Calculated properties

[WC] Au4InSn2Sb (space group I4/mmm): density of states N(E) averaged over approximately EF ± 0.2 eV = 0.422 states/eV per atom
[PBEsol] In3 Rh4 Y2 (space group P-3m1, no. 164): density of states N(E) averaged over approximately EF ± 0.2 eV = 0.298 states/eV per atom
[r2SCAN] cubic KMgCl3: ρ = 2.300 g/cm³, mean nearest-neighbour (NN) spacing = 2.689 Å, unit cell dimension a = 4.967 Å, ⟨d⟩ from the Mg site to its 6 NNs = 2.484 Å [experiment: KMgCl3 (phase not stated): density = 2.2 g/cm³]
[HSE06] Pt3 Re1 Si4 Y2 (space group P-4m2, no. 115), +4.5% biaxial (001) strain at constant perpendicular cell length: density of states N(E) averaged over approximately EF ± 0.2 eV = 0.299 states/eV per atom, strain energy = 76.40 meV per atom, mean in-plane stress σ∥ (positive = tensile) = 14.48 GPa
[r²SCAN+D4] Ba1 S1 Se2 (space group P-421m, no. 113): hole effective mass (harmonic mean over directions) = 0.955 m_e
[MS-B86bl] NaCl-type CdSe, under +3.6% shear between [110] and [001]: theoretical band gap Eg = 0.00 eV [experiment: unstrained CdSe (hexagonal, P63mc): band gap = 1.7 eV]
[r²SCAN+D3(BJ)] 1T-Sc2CCl2: average electron effective mass = 0.57 m_e
[HSE06+D3(BJ)] At3 P1 (space group R-3, no. 148): formation energy from the elements = -0.24 eV per atom